Within MACE-MPA-0 (machine-learned potential), LuGeSi (No. 63) is found to have a lowest zone-center optical phonon frequency (negative if imaginary) of 76.26 cm⁻¹.
Nb2VCr (No. 123) was studied in DFT (PBEsol), where its lowest zone-center optical phonon frequency (negative if imaginary) equals 117.0 cm⁻¹.